| compound | system | theory | remark | result |
|---|---|---|---|---|
| OH-terminated β-Ga2O3(010) with 5.8 terminal and 5.8 bridging hydroxyls per nm² | surface O atom (bonded to 2 Ga, and to Ti of the adsorbate; 1.8 Å below the adsorbate-free surface's top heavy atom) beside the adsorbed product of the step O-H* + Ti(OiPr)4 → O-Ti(OiPr)3* + iPrOH, coverage 0.73 × 10¹⁴ cm⁻² | HSE06 ΔSCF on r²SCAN+rVV10 geometries | its lab check passed, but had no case like this; the product may have lower forms | core-level O 1s binding energy (from the vacuum level of the adsorbate-free surface, calibrated to one measured line) 535.69 eV; core-level O 1s binding-energy shift (relative to the substrate's own line) -0.07 eV |
| hydroxylated monoclinic ZrO2(-111), with 4.5 bridging OH per nm² | surface O atom (bonded to H and Zr, and to Hf of the adsorbate; 0.9 Å above the adsorbate-free surface's top heavy atom) beside intact adsorbed Hf(OMe)4, coverage 0.75 per nm² | r²SCAN ΔSCF on r²SCAN+rVV10 geometries | its lab check passed, but had no case like this; a bond of the surface opens | core-level O 1s binding energy (from the vacuum level of the adsorbate-free surface, calibrated to one measured line) 536.30 eV; core-level O 1s binding-energy shift (relative to the substrate's own line) 1.64 eV; initial-state part of the O 1s shift (relative to the substrate's own line) 0.45 eV; final-state (screening) part of the O 1s shift (relative to the substrate's own line) 1.19 eV |
| bare Co(0001) | O atom (bonded to H and S) of intact adsorbed MeSO3H, coverage 1.19 per nm² | r²SCAN ΔSCF on r²SCAN+rVV10 geometries | its lab check passed, but had no case like this; at best metastable, as a reacted form is lower | core-level O 1s binding energy (from the Fermi level, calibrated to one measured line) 533.10 eV |
| hydroxylated wurtzite ZnO(0001), with 5.6 bridging OH per nm² | surface O atom (bonded to 2 H and Zn; donating an H bond to O; 0.7 Å above the adsorbate-free surface's top heavy atom) beside reacted SiH3(NiPr2) (split into C6H16NSi (on O) and H (on Zn)), coverage 0.92 per nm² | r²SCAN ΔSCF on r²SCAN+rVV10 geometries | its lab check passed, but had no case like this; the slab has an unscreened polarization field; the slab's own field lowers the top's lines by roughly 0.2 eV against the substrate's; other products may be lower | core-level O 1s binding energy (from the vacuum level of the adsorbate-free surface, calibrated to one measured line) 536.16 eV; core-level O 1s binding-energy shift (relative to the substrate's own line) 2.88 eV; initial-state part of the O 1s shift (relative to the substrate's own line) 1.22 eV |